Simulation summary

With r2SCAN meta-GGA, we obtain for KIn2TiCl6 (space group R3) (-1% uniaxial strain along [1-100]) a net magnetic moment of 0.10 μB/atom.

With DFT (PBEsol), we obtain for Cd4 Hg2 S5 Se1 (space group P3m1) a formation energy of -0.47 eV/atom.

Calculations on C2 Cu1 F6 O6 S2 (space group P-1) (-0.5% strain applied along the [010] axis) with HSE06+D3(BJ) yield a calculated band gap of 3.84 eV.

With rev-vdW-DF2, we obtain for Re1 S1 Se1 (space group Cm) a formation energy of -0.33 eV/atom.